Computed values

| crystal | symmetry | case | measured | theory | remark | result |
|---|---|---|---|---|---|---|
| rutile tin dioxide | - | under biaxial strain of +2% in the (001) plane | unstrained SnO2 (rutile, P42/mnm): highest zone-centre phonon 782 cm⁻¹ (single crystal, B2g, Raman active) | GGA-PBEsol | without LO-TO splitting | top optical phonon 686 cm⁻¹ |
| InGa2As2Sb | P3m1 | - | - | MACE-MPA-0 (machine-learned potential) | - | elastic constant C44 18.89 GPa; Poisson's ratio (Hill average) 0.309; Vickers hardness (empirical estimate) 3.022 GPa; longitudinal speed of sound in a polycrystal 3.727 km/s; transverse speed of sound in a polycrystal 1.959 km/s; elastic Debye temperature 215.0 K |
| TaNbC2 | P-6 | +2.4% biaxial strain in the (0001) plane, other dimensions held | - | vdW-DF-cx | - | density of states within about 0.4 eV of the Fermi level 0.546 states/eV per atom |
| molybdenum mononitride | P63mc | - | MoN (phase not stated): formation enthalpy -70 kJ/mol | MACE-MPA-0 (machine-learned potential) | - | energy of formation -0.2 eV per atom |